Computed values

HfZrC₂ (R3̄m, rhombohedral)
functional: DFT (r2SCAN)
N(EF): 0.12 per eV per atom

VPdAl2 (P4/mmm)
functional: DFT (r2SCAN)
N(EF): 0.36 per eV per atom

Ag₃Ga₂Sn₂ (P1̄, triclinic)
functional: DFT (r2SCAN)
N(EF): 0.33 per eV per atom

Na2AuZn3 (R-3m)
functional: DFT (r2SCAN)
N(EF): 0.45 per eV per atom

LaFeNi₃Cu (P6̄m2, hexagonal)
functional: DFT (r2SCAN)
N(EF): 0.62 per eV per atom

V5Mo4Re (P4/mmm)
functional: DFT (r2SCAN)
N(EF): 0.54 per eV per atom

Ti2MoAu2 (Cmmm)
functional: DFT (r2SCAN)
N(EF): 0.59 per eV per atom

Ca3Ag7Ge4 (C2/m)
functional: DFT (r2SCAN)
N(EF): 0.33 per eV per atom

Sr6PS2Br3 (C2/m)
functional: r²SCAN+rVV10
N(EF): 0.36 per eV per atom

Y₃ZnAl₃Ge₂ (P6̄2m, hexagonal)
functional: DFT (r2SCAN)
N(EF): 0.34 per eV per atom

HfZr₂NiRh₂In₃ (Amm2, orthorhombic)
functional: DFT (r2SCAN)
N(EF): 0.41 per eV per atom

copper gallium diselenide (P3m1, trigonal)
functional: DFT (r2SCAN)
N(EF): 0.14 per eV per atom